Calculations on tetragonal TeSe (#123) with PET-OMAD-S (machine-learned potential) (remark: doubtful: the cell and its end members may not have kept one structure) yield a mixing enthalpy (reference states: Te and Se, both in space group Pm-3m) of -14.25 meV atom⁻¹.